Computed values

BEEF-vdW gives manganese gallate(010) (C2/m) (7.5-Å-thick slab) (remark: not the ground state) a maximum spin magnetic moment on a single atom of 4.512 Bohr magnetons.

r2SCAN gives Mg2BaP2O8 (P-3) an average volume per atom of 15.3 Å³ per atom.

r2SCAN+rVV10 gives NiSn2F6(10-10) (P-3) (20.3-Å-thick slab) (remark: doubtful: it includes the strain energy of another functional's geometry) a surface energy γ of 0.13 J/m^2.

r2SCAN+SOC gives IrKCs2F6(110) (Fm-3m) (9.6-Å-thick slab) an EA of 1.62 eV.